DFT results

formula; space group; functional; remark; formation energy [eV/atom]
Cs3H2F; P-3m1; PBEsol+D3(BJ); doubtful: it includes the strain energy of another functional's geometry; -1.09